a (001)-oriented V4CuTe8 surface in #216 (10.7 Å film) was studied in r2SCAN meta-GGA, where its work function equals 5.17 eV.